DFT results

r²SCAN predicts that wurtzite Al₀.₆₇Sc₀.₃₃N with substitutional Zn on 6.25% of cations, charge-compensated by N vacancies on 2.08% of the N sublattice (stress-free, one quasi-random Al29Sc16Zn3N47 cell, uniform polarization reversal through the layered hexagonal structure) (remark: not checked against measurements) has a switching barrier of 99.4 meV per formula unit and an energy of the reversed state relative to the start, with the dopants left in place of 23.9 meV per formula unit.
r²SCAN on r²SCAN+rVV10 geometries gives a Cl atom (in Cl2Ge; bonded to Ge, and to Ru of the surface) of reacted GeCl4 (split into Cl2Ge (on O and Ru) and 2 × Cl (on Ru)) on Ru(0001) surface with a 1/4 ML p(2×2) oxygen adlayer in hcp hollow sites (coverage 0.99 per nm²) (remark: other products may be lower) a Bader charge of Cl (ground state) of -0.51 e, a Bader charge of Cl (with the core hole, counting its charge) of 0.01 e and an adsorbate's gain of Bader electrons with the core hole (which overstates the charge transfer) of 0.65.
binary-encounter-Bethe (BEB) theory on Hartree-Fock orbitals with an ωB97M-V threshold gives gaseous InMeF(dmp) (name: (3-dimethylaminopropyl)fluoro(methyl)indium) (remark: not checked against measurements) an electron-impact ionization rate coefficient (Maxwellian electrons, kT = 2 eV) of 4.3e-16 m³/s, an electron-impact ionization rate coefficient (Maxwellian electrons, kT = 3 eV) of 3.4e-15 m³/s, an electron-impact ionization rate coefficient (Maxwellian electrons, kT = 5 eV) of 2.4e-14 m³/s and an electron-impact ionization rate coefficient (Maxwellian electrons, kT = 10 eV) of 1.3e-13 m³/s.
HSE06 ΔSCF on r²SCAN geometries predicts that a Zn atom (neighbours O at 1.91, 2.01, 2.07 and 2.34 Å; nearest metal Ga at 2.98 Å; 2.04 Å from the defect) at an O vacancy (charge +2; the missing O was bonded to 1 In, 1 Ga and 1 Zn; nearest metals Zn at 2.0 Å, Ga at 2.3 Å, In at 2.5 Å, Ga at 3.1 Å and Ga at 3.3 Å) in amorphous InGaZnO4 (remark: not checked against measurements; a learned potential made the glass; without the cell's charged background, about 0.2 eV higher per unit of positive charge) has a core-level Zn 2p binding-energy shift (relative to its element's mean in the defect-free film) of 0.79 eV.
r²SCAN predicts that an In atom (bonded to 4 O; 3.57 Å from the defect) at an O vacancy (charge 0; the missing O was bonded to 3 In; nearest metals In at 1.8 Å, In at 2.0 Å, In at 2.0 Å, Ga at 3.2 Å and In at 3.6 Å) in amorphous indium-gallium oxide (1:1 In:Ga) (remark: such values missed their lab check, which had only other elements; a learned potential made the glass; the sign means little, as η is near 1) has a quadrupole coupling C_Q of ¹¹⁵In of 286 MHz and a field-gradient asymmetry η of 0.95.
optB86b-vdW on r²SCAN geometries predicts that Ru in solid solution in W₂C (space group P3̄1m, no. 162) (rich limits set by the pure elements or spontaneous vacancies, ignoring other compounds) (remark: not checked against measurements) has an equilibrium activation energy of diffusion as an interstitial, from its most stable site (W-rich) of 4.99 eV and an equilibrium activation energy of diffusion as an interstitial, from its most stable site (C-rich) of 5.07 eV.
r²SCAN+rVV10 gives the reaction Si3H8(g) + H* → SiH3* + Si2H6(g) (exchange with a surface group; the molecule's Si atom gives one of its own H atoms to the leaving group, and takes the surface's) at a surface Si atom at a step's edge on H-covered Si(001)-2×1 with unrebonded SB steps (4.73 nm² cell) (remark: not checked against measurements) an activation barrier (from the adsorbed state) of 1.67 eV, a transition-state energy (relative to the separated reactants) of 1.32 eV, a reverse barrier (from the adsorbed products) of 1.65 eV and an overall barrier (largest rise from any state to a later one, desorption included) of 1.67 eV.
harmonic transition-state theory on RPBE//rev-vdW-DF2 predicts that the reaction IrF* → Ir* + F* on Ir(111) precovered with 16.5 Si per nm² (1.03 nm² cell) (remark: the surface itself rearranges; the layer rearranges into a lower form than its reference; the layer has a lower arrangement that the search missed; the barrier may be far too high, as the path may not begin at the reactant's lowest pose; counts from the reactant's rearranged layer; the top may be too high, as its layer is in a higher form than the reactant's; the layer is metastable) has a log10 of the forward rate constant in s⁻¹ (200 °C) of 8.2, a log10 of the forward rate constant in s⁻¹ (300 °C) of 8.9 and a log10 of the forward rate constant in s⁻¹ (400 °C) of 9.5.
r²SCAN with semicore states gives an O atom (bonded to 2 In and 1 Zn at 1.93 to 2.09 Å) in amorphous In-Ga-Zn-O (In:Ga:Zn = 2:2:1) (defect-free, quenched sample 3) (remark: such values missed their lab check; a learned potential made the glass) a quadrupole coupling C_Q of ¹⁷O of 5.67 MHz.
r²SCAN+rVV10 gives one Y atom on free-standing graphene with a 555-777 divacancy (where it lands) (remark: this method missed its lab check; an electronic state is unsure) a distance from the sheet's mid-plane of 1.79 Å.
ωB97M-V//ωB97X-D3(BJ) gives the gas-phase dissociation MoCl4(NMe2) → MoCl3(NMe2) + Cl (remark: not checked against measurements) a bond dissociation energy at 0 K of 2.17 eV.
B3LYP-D4/C-PCM gives the third transition state in the aqueous cleavage of the Sn-O bond of Sn(OH)3-OGa(OH)2(H2O) (a cluster model of an oxide of In, Ga, Zn or Sn, such as IGZO or ITO) by H2O2 (keeping its O-O bond) (3 further explicit waters, etchant at 1 mol/L, a path on which the metal first binds the new group; at this point: 2 H transfers) a Sn-O distance (bond to the leaving group) of 2.420 Å and a magnitude of the imaginary frequency of 655 cm-1.
RPBE predicts that interstitial F at the Al₃Sc(111)/O-terminated α-quartz SiO₂(0001) interface (one solute atom per 0.87 nm², matched at 3:4 surface cells, rotated by 30°, SiO2 strained by 1.7% and 1.7%) (remark: the same calculation in r2SCAN missed its lab check; an idealized interface, with no sites tried inside the SiO2; the partner has distorted; a lower structure may exist; the conductor would break within itself first; the fracture surfaces are metastable; the bare oxygen-rich face may have a lower form) has a Rice-Wang change in the work of separation per solute atom (negative if embrittling) (solute on the Al3Sc fracture surface) of 0.13 eV.
PBE0-D3(BJ)//ωB97X-D3(BJ) gives gaseous AlMeEt (name: ethyl(methyl)aluminium) (remark: not checked against measurements) a vertical ionization energy of 6.95 eV, a vertical electron affinity of 0.53 eV, an adiabatic electron affinity of 0.82 eV and an anion vertical detachment energy of 1.04 eV.
r²SCAN ΔSCF on r²SCAN+rVV10 geometries predicts that a Si atom (bonded to O and 3 C) of intact adsorbed SiMe3(OMe) on bare NiAl(110) surface (coverage 1.08 per nm²) (remark: not checked against measurements) has an initial-state part of the Si 2p3/2 shift (relative to Si bonded to O and 3 C in gaseous SiMe3(OMe), after adding the adsorbate-free surface's work function) of 1.83 eV.
r²SCAN+rVV10 gives a rutile TiO₂ supercell (8 formula units) containing 1 oxygen vacancy and 2 Al substituting for Ti (lowest arrangement found, (110) film at +1% biaxial strain, space group Cm, the ideal rutile cell's axes a ≤ b) (remark: this method missed its lab check; r2SCAN+rVV10 missed a lab check of how strain shifts anatase's soft mode; undoped rutile TiO2 comes out much too soft) a soft-mode frequency along a of 245 cm-1, a soft-mode frequency along b of 245 cm-1, a soft-mode frequency along c of 113 cm-1, a soft-mode share of the ionic permittivity along a of 0.13, a soft-mode share of the ionic permittivity along b of 0.13 and a soft-mode share of the ionic permittivity along c of 0.77.